Co substituting for Si at the (112)[1-10] symmetric tilt grain boundary in C11b MoSi2, substituting on the most compressed Si site, one solute atom per 0.82 nm² by DFT-r2SCAN (remark: not checked against measurements) -> segregation energy relative to a substitutional site in bulk MoSi2 (negative = favorable segregation) -0.39 eV
S substituting for Mo at the tetragonal MoSi2(110)/N-terminated TiN(111) coincidence interface, substituting on the most compressed Mo site, one solute atom per 0.71 nm², matched at 4:9 surface cells, rotated by 0.1°, TiN strained by 0.9% and 0.6% by DFT-r2SCAN (remark: not checked against measurements; an idealized interface, with no sites tried inside the TiN; the solute relaxes over 1 Å off that site) -> segregation energy relative to a substitutional site in bulk MoSi2 (negative = favorable segregation) -3.00 eV